[r2SCAN+rVV10] hydrogenated amorphous silicon, with 10% H (modelled as H12Si108), reaction Si-H + NH3 → Si-NH2 + H2 of one molecule with one Si-H bond, at one 1.5 Å bond picked for a low transition state, with the attacked Si bonded to H at 1.50, Si at 2.32, Si at 2.36 and Si at 2.37 Å, and the leaving H to 1 Si, in the product (remark: a learned potential made the glass): Si···N separation of the attacked centre and the guest molecule's N = 1.74 Å